[the Boltzmann equation for a metal (on r²SCAN's electron-phonon coupling, with PBEsol's spin-orbit correction)] Zr5ZnSb3 (space group P63/mcm): mean free path of electrons at 300 K in r2SCAN, with any correction for spin-orbit coupling = 6.2 nm, phonon-limited resistivity at 300 K in r2SCAN, with any correction for spin-orbit coupling = 52.24 μΩ cm, resistivity at 300 K of a square wire 8 nm wide in r2SCAN, with any correction for spin-orbit coupling = 60.2 μΩ cm, Drude lifetime of the electrons at 300 K = 16.28 fs, ratio of the highest to the lowest resistivity by direction in r2SCAN, with any correction for spin-orbit coupling = 1.47, phonon-limited resistivity at 300 K along the best direction in r2SCAN, with any correction for spin-orbit coupling = 41.04 μΩ cm
[r²SCAN+rVV10] tetragonal strontium telluride (SrTe2) (space group I4/mcm, no. 140): formation energy = -1.34 eV/atom
[r²SCAN+U] rhombohedral magnesium manganese oxide (Mg2Mn3O8) (space group R-3m, no. 166): calculated least direct gap = 2.54 eV
[DFT-HSE06] cubic Cr4SiSe8 (space group F-43m, no. 216): calculated least direct gap = 0.76 eV